Calculated properties

Q: What does r2SCAN ΔSCF on r2SCAN+rVV10 geometries give for an O atom (in AlHO; bonded to H and Al) of the adsorbed product of the step (O)2AlCl* + H2O → (O)2Al(OH)* + HCl (earlier: AlCl3 monomer binds at O-H and loses Cl as HCl, then the grafted group loses Cl as HCl to another O-H) on surface-hydroxylated (0001) α-Al2O3 (areal density of bridging OH = 15.3 nm⁻²) (adsorption density 0.73 nm⁻²) (remark: its lab check passed, but had no case like this; the product may have lower forms)?
A: The core-level O 1s binding energy (from the vacuum level of the adsorbate-free surface, calibrated to one measured line) is 535.48 eV, the core-level O 1s binding-energy shift (relative to the substrate's own line) is 1.24 eV, the initial-state part of the O 1s shift (relative to the substrate's own line) is -0.06 eV and the final-state (screening) part of the O 1s shift (relative to the substrate's own line) is 1.30 eV.

Task: estimate the r2SCAN ΔSCF on r2SCAN+rVV10 geometries result for a surface Hf atom (bonded to 4 F and 4 O; 2.2 Å below the adsorbate-free surface's top heavy atom) beside intact adsorbed W(CO)6 on fluorinated monoclinic HfO2(-111) surface (18.3 F/nm²) (adsorption density 0.76 nm⁻²) (remark: its lab check passed, but had no case like this; the surface is metastable, as it has a lower form; a bond of the surface opens; less sure for a transition metal in a compound).
Answer: initial-state part of the Hf 4f7/2 shift (relative to the substrate's own line) 0.65 eV

Q: What does r²SCAN give for a Ga atom (neighbours O at 1.85, 1.88, 1.92, 1.94 and 2.23 Å; nearest metal Zn at 2.91 Å; 2.34 Å from the defect) at an O vacancy (charge +2; the missing O was bonded to 2 In and 1 Ga; nearest metals Ga at 2.3 Å, In at 2.5 Å, Zn at 2.6 Å, In at 2.9 Å and Zn at 3.2 Å) in melt-quenched amorphous InGaZnO4 (quench rate 3 K/ps) (remark: not checked against measurements; a learned potential made the glass; includes a lasting rearrangement of the glass; without the cell's charged background, about 0.2 eV higher per unit of positive charge; with the core hole its sign may differ)?
A: The initial-state Ga 1s binding-energy shift (relative to its element's mean in the defect-free film) is 0.41 eV and the initial-state Ga 1s binding-energy shift (relative to the same atom without the defect) is 0.66 eV.

Q: What does PBEsol give for the band of the rock of CH3 bonded to Si (mixed with the antisymmetric Si-C stretch of CH3 bonded to Si; the 3rd highest in wavenumber of 3 such; 2 modes per cell) at the reacting site before the step O-SiMe3* + Sn(NMe2)4 → O-Sn(NMe2)3* + SiMe3(NMe2) (earlier: SiMe3(NMe2) binds at O-H and loses NMe2 as HNMe2) on Q³ α-cristobalite SiO2(101) surface (4.9 SiOH nm⁻²) (A_cell = 1.6 nm²) (remark: such values missed their lab check in r2SCAN+rVV10)?
A: The harmonic wavenumber (intensity-weighted mean) is 651 cm-1.

Task: estimate the HSE06 on r2SCAN geometries result for an O atom (bonded to 3 In and 1 Zn; 3.56 Å from the defect) at two interstitial H from a split H2 (charge 0; as one H on metal and a hydroxyl; the metals nearest to either H are In at 1.8 Å, Zn at 2.3 Å, Zn at 2.4 Å, In at 2.8 Å and In at 2.8 Å) in amorphous indium-zinc oxide (5:1 In:Zn) (remark: such values missed their lab check; a learned potential made the glass).
Answer: quadrupole coupling C_Q of ¹⁷O 1.40 MHz

Q: What does HSE06 on r2SCAN geometries give for an extra Ag atom in borosilicate glass with four B to 15 Si (charge 0, mean over cells) (remark: not checked against measurements; the glass is a bond-switching model)?
A: The barrier to migrate 10 Å from its lowest site is 0.57 eV.

Q: What does rev-vdW-DF2 give for Ni(acac) adsorbed on Al-terminated NiAl(100) (acac: acetylacetonate)?
A: The net Bader charge on the adsorbate is -3.59 e, the work function change on adsorption (one adsorbate per 1.0 nm²) is -0.28 eV and the highest harmonic wavenumber of the adsorbate is 3040 cm-1.

Q: What does r2SCAN on HSE06 geometries give for Rh in an interstitial position in 4H-carborundum (4H polytype, charge +2, spin 1/2, about Cs symmetry, nucleus: Si with 4 C at 1.86 to 1.88 Å, 4.05 Å from the atom with the most spin)?
A: The net spin on the atom (in its Voronoi cell) is 0.038 electrons.

Task: estimate the PBEsol ΔSCF on r2SCAN+rVV10 geometries result for an N atom (in C8H20N2OTa; bonded to C and Ta) of the adsorbed product of the step O-Ta(NtBu)(NEt2)2* + H2O → O-Ta(NtBu)(NEt2)(OH)* + HNEt2 (earlier: Ta(NtBu)(NEt2)3 binds at O-H and loses NEt2 as HNEt2) on OH-terminated amorphous Ta2O5 (4.7 OH nm⁻²) (adsorption density 0.79 nm⁻²) (remark: its lab check passed, but had no case like this; one small patch, and a learned potential made the glass; the surface is metastable, as it has a lower form; the product may have lower forms).
Answer: core-level N 1s binding energy (from the vacuum level of the adsorbate-free surface, calibrated to one measured line) 401.79 eV

Q: What does r2SCAN+rVV10 give for the band of the Si-H stretch of SiH bonded to three Ru (one mode per cell) at the reacting site before the step Cl* + SiH3* → SiH3Cl (earlier: SiH3Cl dissociates at its bond to Cl) on bare Ru(0001) (1.0 nm² cell) (remark: not checked against measurements)?
A: The infrared intensity (per cell, field normal to the surface) is 27 km/mol.

Task: estimate the r2SCAN ΔSCF result for Sr on Zr's site next to a vacancy of O in monoclinic ZrO2 (P21/c) (charge 0, on the O site with 3 Zr at 2.05 to 2.16 Å, atom: Sr with 7 O at 2.28 to 3.07 Å, part of the defect) (remark: such values missed their lab check, which had only other elements).
Answer: core-level Sr 3d binding-energy shift (relative to Sr on Zr's site at charge -2) 1.39 eV, initial-state part of the Sr 3d shift (relative to Sr on Zr's site at charge -2) 1.36 eV and final-state (screening) part of the Sr 3d shift (relative to Sr on Zr's site at charge -2) 0.03 eV

Q: What does r2SCAN+rVV10 give for a C atom (bonded to 3 H and N; one of 8 alike) of intact adsorbed Hf(NMe2)4 on adsorbate-free Pt(111) (adsorption density 0.94 nm⁻²)?
A: The shortest bond length C-H is 1.09 Å, the longest bond length C-H is 1.10 Å, the bond length C-N is 1.47 Å and the height above the adsorbate-free surface's top heavy atom is 2.8 Å.

Task: estimate the ωB97M-V//ωB97X-D3(BJ) result for the gas-phase dissociative electron attachment e⁻ + Ti(SiMe3)(OMe)3 → Ti(OMe)3⁻ + SiMe3 (remark: not checked against measurements).
Answer: thermochemical threshold energy at 0 K 1.93 eV

Q: What does RPBE give for one Co adatom on 0.25 ML O/Cu(100) (remark: not checked against measurements; the search for paths was incomplete; the added element's arrangement is assumed)?
A: The hopping diffusion barrier in the easiest direction is 1.351 eV.

Q: What does optB88-vdW//rev-vdW-DF2 give for the reaction Hf(N(CH3)2)3Cp(g) + (CH3)3CNH2(g) → HfN(s) + CpH(g) + CH3C(CH2)CH3(g) + 5/2 HN(CH3)2(g) + 1/2 CH3NCH2(g) (remark: this method missed its lab check, putting depositions too far uphill)?
A: The electronic reaction energy is 1.14 eV, the reaction free energy with each gas at 1 bar (200 °C) is -1.27 eV, the reaction free energy with each gas at 1 bar (300 °C) is -1.73 eV and the reaction free energy with each gas at 1 bar (400 °C) is -2.18 eV.

Q: What does r2SCAN+rVV10 give for the etch step (*NH)2(*O)SiF + HF(g) + HF(g) → (*NH)(*O)SiF2 + *NH2 + HF(g) (HF breaking the Si-N back bond, with a second HF as the proton's relay) on NH2/OH/NH-terminated a-Si2N2O (1.7, 3.4 and 3.4 groups/nm², respectively) (site: Si, initial bonds (Å): F 1.59, O 1.64, N 1.69, N 1.71, bond broken: 1.71 Å, cell area: 1.18 nm²) (remark: a proton is already shared or passed in the adsorbed state; one patch of a glass that a learned potential made; one site of one small amorphous model; the surface is metastable, as it has a lower form)?
A: The zero-point correction to the co-adsorption energy of both molecules before reaction is 0.11 eV.

Task: estimate the transition-state theory on ωB97M-V//r2SCAN+rVV10 result for the reaction H(g) + H* → H2(g) (abstraction by a radical) at a surface N adatom on H-covered AlN(0001)-2×2 with N adatoms (1.00 nm² cell) (remark: r2SCAN+rVV10 missed its lab check on barriers).
Answer: log10 of the rate of crossing the barrier in s⁻¹ (from the gas at 1 Torr, per free site, 1100 °C) 3.2, log10 of the rate of crossing the barrier in s⁻¹ (from the gas at 1 Torr, per free site, 1350 °C) 3.6 and log10 of the rate of crossing the barrier in s⁻¹ (from the gas at 1 Torr, per free site, 1600 °C) 3.9

Task: estimate the BEEF-vdW on rev-vdW-DF2 geometries result for an ordered monolayer of the carboxylic acid C12H24O2 (R-COOH → RCOO* + ½ H2, R = undecyl) on bare Rh(111) substrate (areal density 4.6 nm⁻², 2-molecule supercell) (remark: this kind of calculation missed its lab check; such changes were mostly too negative).
Answer: change in work function on coating -1.32 eV

Task: estimate the rev-vdW-DF2 result for the reaction MoCp(CO)2(NO)* → Mo(CO)2(NO)* + (Cp)* on Mo(321) precovered with 6.6 CO per nm² (1.67 nm² cell) (remark: this method missed its lab check on clean surfaces' barriers; the layer rearranges into a higher form than its reference, and a lower one may exist; only an estimate, as no saddle converged; the clean surface's value is doubtful).
Answer: energy of the transition state less that on the clean surface, both relative to the gas 3.64 eV

Q: What does PBEsol on rescaled r2SCAN geometries give for a freestanding 3.22-nm-thick (010)-oriented thin film of orthorhombic zirconium disilicide (ZrSi2) (Cmcm, No. 63) ([001] transport at 300 K, 21 atomic layers, two Si-terminated surfaces with an as-cut outer Si–Zr interlayer distance of 2.14 Å) (remark: not checked against measurements)?
A: The ballistic conductance per width is 16.5 G₀/nm, the ballistic conductance per cross-sectional area is 0.400 ×10¹⁵ S/m², the ratio to the bulk's ballistic conductance per area is 1.06 and the ratio to the bulk's conductivity (at the same constant relaxation time) is 0.913.

Q: What does CCSD(T)//ωB97X-D3(BJ) give for the gas-phase ion-pair formation e⁻ + SiF3(SMe) → SiF3⁻ + SMe⁺ (rearranged) + e⁻ (remark: not checked against measurements)?
A: The thermochemical threshold energy at 0 K is 9.52 eV.

Task: estimate the LDA + Kubo-Greenwood on PBEsol geometries result for randomly distributed substitutional Ru on Ni sites in orthorhombic nickel monosilicide (NiSi) (Pnma, No. 62) (c = 12.0/100 per lattice site, or 24% relative to Ni sites only, static ions, directional average) (remark: a cell changed shape, which a film might not allow).
Answer: residual resistivity 171 μΩ cm and residual resistivity per defect concentration 14 μΩ cm per % of sites

Task: estimate the r²SCAN result for a defect pair of substitutional Fe on the Ga site and interstitial N in α-gallium(III) nitride (N↑ − N↓ equivalent to 4 μB at q = +2 and 3 μB at q = +1) (remark: the spin is unsure; may be a broken-symmetry spin state; one charge would lose its carrier to a band; such barriers missed their lab check, and real ones can be far lower).
Answer: classical capture barrier from the configuration-coordinate curves (hole capture at charge +1) 0.32 eV

Task: estimate the binary-encounter-Bethe (BEB) theory on G0W0 levels//ωB97X-D3(BJ) result for gaseous CN (name: cyano radical) (remark: not checked against measurements).
Answer: electron-impact ionization rate coefficient (Maxwellian electrons, kT = 2 eV) 1.7e-17 m³/s, electron-impact ionization rate coefficient (Maxwellian electrons, kT = 3 eV) 2.5e-16 m³/s, electron-impact ionization rate coefficient (Maxwellian electrons, kT = 5 eV) 2.5e-15 m³/s and electron-impact ionization rate coefficient (Maxwellian electrons, kT = 10 eV) 1.7e-14 m³/s